A nearest-neighbor Nb$_{Zr}$–Ga$_{Zr}$ pair in baddeleyite (O$_{2}$Zr) (charge +1, spin 1/2, about C1 symmetry, nucleus: Zr with 7 O at 2.04 to 2.27 Å, 2.27 Å from the atom with the most spin) was studied in DD-PBE0 on HSE06 geometries (remark: a lower, rearranged state exists; the isotropic part lacks core polarization), where its anisotropic component (A∥ − A$_{iso}$)/2 of the ⁹¹Zr hyperfine tensor equals 0.60 MHz.
Within HSE, a nearest-neighbor Si$_{Hf}$–La$_{Hf}$ pair in ordered Hf$_{0.5}$Zr$_{0.5}$O$_{2}$ (space group #7) (polar orthorhombic phase, Hf and Zr in alternate (001) planes, charge 0, spin 1/2, about C1 symmetry, nucleus: Zr with 7 O at 2.06 to 2.33 Å, 2.17 Å from the atom with the most spin) (remark: a lower, rearranged state exists; the isotropic part lacks core polarization) is found to have an anisotropic component (A∥ − A$_{iso}$)/2 of the ⁹¹Zr hyperfine tensor of -2.82 MHz.
A nearest-neighbor Zr$_{Hf}$–Y$_{Hf}$ pair in polar orthorhombic HfO$_{2}$ (space group #29) (charge 0, spin 1/2, about C1 symmetry, nucleus: Zr with 7 O at 2.04 to 2.25 Å, part of the defect, 4.38 Å from the atom with the most spin) was studied in PBEsol on HSE06 geometries (remark: the electron may be partly the host's own; the isotropic part lacks core polarization), where its anisotropic component (A∥ − A$_{iso}$)/2 of the ⁹¹Zr hyperfine tensor equals -0.22 MHz.